Simulation summary

compound & symmetry & system & functional & result \\
\hline
ZrTi$_{3}$N$_{4}$ & No. 65 & - & r²SCAN & least plasma energy over polarisations 7.12 eV; ratio of the second-greatest to the greatest of the three principal plasma energies 0.99; share of sunlight that a flat surface absorbs 22 %; transmittance of daylight through a film 200 nm thick 0.00 %; plasmonic quality −ε1/ε2 at 555 nm 2.49; reflectance at 555 nm 76 % \\
Mn$_{4}$FeGe & No. 12 & wavelength: 633, thickness: 10 & r²SCAN & least plasma energy over polarisations 2.10 eV; ratio of the second-greatest to the greatest of the three principal plasma energies 0.89; reflectance at 633 nm 56 %; plasmonic quality −ε1/ε2 at 633 nm 0.00; lightness L* 79; redness a* 0.00 \\
La$_{3}$P$_{2}$Te & No. 12 & - & r²SCAN & least plasma energy over polarisations 3.25 eV; ratio of the second-greatest to the greatest of the three principal plasma energies 0.98; share of sunlight that a flat surface absorbs 67 %; transmittance of daylight through a film 10 nm thick 52 %; plasmonic quality −ε1/ε2 at 633 nm 0.00; reflectance at 633 nm 28 % \\
CdAl5O8 & F-43m & - & r²SCAN & least plasma energy over polarisations 3.01 eV; ratio of the second-greatest to the greatest of the three principal plasma energies 1; share of sunlight that a flat surface absorbs 62 %; transmittance of daylight through a film 10 nm thick 94 %; plasmonic quality −ε1/ε2 at 633 nm 0.00; reflectance at 633 nm 1 % \\
La$_{2}$MoN$_{3}$ & No. 71 & - & r²SCAN & least plasma energy over polarisations 2.23 eV; ratio of the second-greatest to the greatest of the three principal plasma energies 0.81; share of sunlight that a flat surface absorbs 58 %; transmittance of daylight through a film 10 nm thick 46 %; plasmonic quality −ε1/ε2 at 633 nm 0.00; reflectance at 633 nm 47 % \\
ScHf$_{3}$N$_{4}$ & No. 65 & - & r²SCAN & least plasma energy over polarisations 7.30 eV; ratio of the second-greatest to the greatest of the three principal plasma energies 0.94; share of sunlight that a flat surface absorbs 13 %; transmittance of daylight through a film 200 nm thick 0.00 %; plasmonic quality −ε1/ε2 at 555 nm 8.96; reflectance at 555 nm 93 % \\
Y4ZnTe3 & Cmcm & wavelength: 633, thickness: 10 & r²SCAN+rVV10 & least plasma energy over polarisations 0.94 eV; ratio of the second-greatest to the greatest of the three principal plasma energies 0.98; reflectance at 633 nm 38 %; plasmonic quality −ε1/ε2 at 633 nm 0.00; lightness L* 61; redness a* 7 \\
InNb$_{2}$S$_{4}$ & No. 44 & wavelength: 1240, thickness: 10 & r²SCAN & least plasma energy over polarisations 0.31 eV; ratio of the second-greatest to the greatest of the three principal plasma energies 0.91; reflectance at 1240 nm 26 %; plasmonic quality −ε1/ε2 at 1240 nm 0.00; lightness L* 66; redness a* 1 \\